Calculated properties

r2SCAN+U run on lithium titanium oxide Li4Ti5O12 (space group No. 15) finished: r2SCAN+U four-phonon scattering fraction for heat-carrying modes at 300 K = 14.88 %
r2SCAN+U run on magnesium vanadium oxide Mg4VO5 (space group No. 166), temperature: 300 finished: r2SCAN+U four-phonon scattering fraction for heat-carrying modes at 300 K = 11.32 %, r2SCAN+U BTE phonon MFP at 50% thermal conductivity accumulation at 300 K = 22.6 nm